Computed values

diamond (C), point defect P_{C}, on 1 of 32 sublattice sites; DFT-PBEsol; substitution energy 5.97 eV
Cs2Pb2Br5Cl (space group I4/mmm); MACE-MPA-0+D3(BJ) (machine-learned potential); modulus of rigidity (Hill average) 8.89 GPa; VRH-averaged elastic modulus E 23.51 GPa; maximum phonon frequency at Γ (simulation cell) 205.8 cm⁻¹; ν (Hill average) 0.322; longitudinal wave velocity of the polycrystalline aggregate 2.740 km/s; speed of sound (shear waves, polycrystal) 1.404 km/s